Calculated properties

When Se at the S position (next to 2 Ta and 1 W) in Ta₃WS₆Te₂ in P1, No. 1 (1 in 24) is calculated with HSE06+D3(BJ) (remark: doubtful: the cells may differ in a second way, such as a distortion that only some of them made, so their differences needn't come from the stated change), the density of states within about 0.4 eV of the Fermi level is 0.302 states/eV per atom.